DFT results

r2SCAN + Boltzmann transport with a constant mean free path gives LiC6 (P6/mmm) (r2SCAN structure) (remark: this method missed its lab check; so anisotropic that a polycrystal's value can lie far from the mean) a Hall carrier density at 295 K from the absolute value of the average Hall coefficient of 2.42 ×10²² cm⁻³ and a ratio of Hall mobility to mean free path (in nm) at 295 K of 2.04 cm²/(V s).

r2SCAN+rVV10 predicts that the reaction O-Hf(NEtMe)3* + H2S → O-Hf(NEtMe)2(SH)* + HNEtMe (co-reactant's ligand exchange; following O-H* + Hf(NEtMe)4 → O-Hf(NEtMe)3* + HNEtMe; the grafted Hf is bonded to one O and one OH of the surface) on SiO2(101) surface (α-cristobalite) bearing 4.9 OH/nm² as single silanols (1.63 nm² surface cell) (remark: not checked against measurements) has an E_ads before reaction (negative = bound) of -0.48 eV, an overall reaction energy, from separated reactants to separated products of -0.22 eV, a reaction energy ΔE, separated reactants → separated products, at the most favorable site found of -0.48 eV, a ΔE_rxn from the separated reactants to the adsorbed products, prior to desorption of -0.67 eV and an energy of desorption of the gaseous product of 0.45 eV.